Boltzmann equation in the hybrid HSE06 run on Mg3V2O8 (R-3m) finished: HSE06 BTE fraction of phonon thermal conductivity arising from intermode tunneling at 300 K = 7.14 %, lattice thermal conductivity anisotropy ratio κ_max/κ_min at 300 K (BTE, HSE06) = 1.29, phonon thermal conductivity κph in the direction where it is lowest, from the Boltzmann equation with HSE06 at 300 K = 6.51 W/mK, average fractional linewidth Γ/ω at T = 300 K from the HSE06 phonon BTE = 1.88 %, orientationally averaged κph at T = 300 K from the BTE with HSE06 force constants = 7.13 W/mK, HSE06 mean lattice thermal conductivity κ_lat at 300 K including boundary scattering in 20 nm grains = 3.57 W/mK
Boltzmann equation in the hybrid HSE06 run on CuMg2AlSe4 (I-42m) finished: HSE06 BTE fraction of phonon thermal conductivity arising from intermode tunneling at 300 K = 3.12 %, lattice thermal conductivity anisotropy ratio κ_max/κ_min at 300 K (BTE, HSE06) = 1.08, phonon thermal conductivity κph in the direction where it is lowest, from the Boltzmann equation with HSE06 at 300 K = 4.82 W/mK, average fractional linewidth Γ/ω at T = 300 K from the HSE06 phonon BTE = 2.08 %, average lattice thermal conductivity at 300 K (HSE06) = 4.94 W/mK
Boltzmann equation in the hybrid HSE06 run on kesterite AgCuZnSnSe4 finished: HSE06 BTE fraction of phonon thermal conductivity arising from intermode tunneling at 300 K = 4.13 %, lattice thermal conductivity anisotropy ratio κ_max/κ_min at 300 K (BTE, HSE06) = 1.03, phonon thermal conductivity κph in the direction where it is lowest, from the Boltzmann equation with HSE06 at 300 K = 2.39 W/mK, average fractional linewidth Γ/ω at T = 300 K from the HSE06 phonon BTE = 4.33 %, average lattice thermal conductivity at 300 K (HSE06) = 2.44 W/mK
Boltzmann equation in the hybrid HSE06 run on SrSi2B2O8 (Pnma) finished: HSE06 BTE fraction of phonon thermal conductivity arising from intermode tunneling at 300 K = 10.60 %, lattice thermal conductivity anisotropy ratio κ_max/κ_min at 300 K (BTE, HSE06) = 1.15, HSE06 lattice thermal conductivity along the least conductive direction at 300 K = 5.20 W/mK, average fractional linewidth Γ/ω at T = 300 K from the HSE06 phonon BTE = 1.13 %, orientationally averaged κph at T = 300 K from the BTE with HSE06 force constants = 5.71 W/mK
Boltzmann equation in the hybrid HSE06 run on Cu3 O14 V4 Zn1 (P1, triclinic) finished: HSE06 BTE fraction of phonon thermal conductivity arising from intermode tunneling at 300 K = 33.02 %, average fractional linewidth Γ/ω at T = 300 K from the HSE06 phonon BTE = 4.06 %
Boltzmann equation in the hybrid HSE06 run on wurtzite-stannite Cu2CdSiSe4 finished: HSE06 BTE fraction of phonon thermal conductivity arising from intermode tunneling at 300 K = 4.25 %, lattice thermal conductivity anisotropy ratio κ_max/κ_min at 300 K (BTE, HSE06) = 1.43, phonon thermal conductivity κph in the direction where it is lowest, from the Boltzmann equation with HSE06 at 300 K = 2.30 W/mK, average fractional linewidth Γ/ω at T = 300 K from the HSE06 phonon BTE = 3.66 %, average lattice thermal conductivity at 300 K (HSE06) = 2.91 W/mK
Boltzmann equation in the hybrid HSE06 run on wurtsalt ZnZrN2 finished: HSE06 BTE fraction of phonon thermal conductivity arising from intermode tunneling at 300 K = 2.48 %, lattice thermal conductivity anisotropy ratio κ_max/κ_min at 300 K (BTE, HSE06) = 1.06, phonon thermal conductivity κph in the direction where it is lowest, from the Boltzmann equation with HSE06 at 300 K = 8.90 W/mK, average fractional linewidth Γ/ω at T = 300 K from the HSE06 phonon BTE = 2.99 %, average lattice thermal conductivity at 300 K (HSE06) = 9.25 W/mK
Boltzmann equation in the hybrid HSE06 run on spinel MnFe2O4 (Fd-3m, cubic) finished: HSE06 BTE fraction of phonon thermal conductivity arising from intermode tunneling at 300 K = 3.90 %, average fractional linewidth Γ/ω at T = 300 K from the HSE06 phonon BTE = 2.49 %
Boltzmann equation in the hybrid HSE06 run on ordoñezite (ZnSb2O6) finished: HSE06 BTE fraction of phonon thermal conductivity arising from intermode tunneling at 300 K = 1.80 %, lattice thermal conductivity anisotropy ratio κ_max/κ_min at 300 K (BTE, HSE06) = 1.01, phonon thermal conductivity κph in the direction where it is lowest, from the Boltzmann equation with HSE06 at 300 K = 19.73 W/mK, average fractional linewidth Γ/ω at T = 300 K from the HSE06 phonon BTE = 1.03 %, orientationally averaged κph at T = 300 K from the BTE with HSE06 force constants = 19.79 W/mK, HSE06 mean lattice thermal conductivity κ_lat at 300 K including boundary scattering in 20 nm grains = 6.06 W/mK
Boltzmann equation in the hybrid HSE06 run on Al3 Ca1 La1 O7 (P21, monoclinic) finished: HSE06 BTE fraction of phonon thermal conductivity arising from intermode tunneling at 300 K = 39.03 %, lattice thermal conductivity anisotropy ratio κ_max/κ_min at 300 K (BTE, HSE06) = 1.27, phonon thermal conductivity κph in the direction where it is lowest, from the Boltzmann equation with HSE06 at 300 K = 1.56 W/mK, average fractional linewidth Γ/ω at T = 300 K from the HSE06 phonon BTE = 4.88 %, average lattice thermal conductivity at 300 K (HSE06) = 1.82 W/mK
Boltzmann equation in the hybrid HSE06 run on GaSiO3 (P-31m) finished: HSE06 BTE fraction of phonon thermal conductivity arising from intermode tunneling at 300 K = 1.01 %, lattice thermal conductivity anisotropy ratio κ_max/κ_min at 300 K (BTE, HSE06) = 1.65, phonon thermal conductivity κph in the direction where it is lowest, from the Boltzmann equation with HSE06 at 300 K = 30.97 W/mK, average fractional linewidth Γ/ω at T = 300 K from the HSE06 phonon BTE = 0.71 %, orientationally averaged κph at T = 300 K from the BTE with HSE06 force constants = 44.29 W/mK, HSE06 mean lattice thermal conductivity κ_lat at 300 K including boundary scattering in 20 nm grains = 6.59 W/mK
Boltzmann equation in the hybrid HSE06 run on sulvanite-type Cu3TaS4 (P-43m) finished: HSE06 BTE fraction of phonon thermal conductivity arising from intermode tunneling at 300 K = 2.10 %, lattice thermal conductivity anisotropy ratio κ_max/κ_min at 300 K (BTE, HSE06) = 1.00, phonon thermal conductivity κph in the direction where it is lowest, from the Boltzmann equation with HSE06 at 300 K = 4.75 W/mK, average fractional linewidth Γ/ω at T = 300 K from the HSE06 phonon BTE = 2.86 %, average lattice thermal conductivity at 300 K (HSE06) = 4.75 W/mK